First-principles data

SiO2(0001) (α-quartz, initially bare, Si-O-Si terminated) after O → 2 Cl substitution at 2.8 sites/nm², periodic surface cell, 1.44 nm² in area by r2SCAN+rVV10 (remark: a rebuilt layer, which a real surface needn't reach) => broken backbonds per supercell 18